DFT results

[PBEsol] GaInZnO4 in #160, sodium atom occupying an indium lattice site, ordered model, neutral: d(Na–O) for the 6th nearest O atom = 2.41 Å, Na–O stretching force constant for the 6th nearest O atom = 0.5 eV/Å²